Q: What does TM give for CdAlH5 (space group Immm)?
A: The ΔHf is 0.1 eV per atom.

Q: What does DFT (PBEsol) give for In3B2As2Sb3 (space group Cm)?
A: The ΔHf is 0.2 eV per atom.

Task: estimate the DFT (PBEsol) result for Ca2AuP (space group Cmcm).
Answer: cell volume per atom 26 Å³ per atom

Task: estimate the LC-ωPBE result for Ba2CdPBi (space group Cmc21).
Answer: calculated Eg 5.1 eV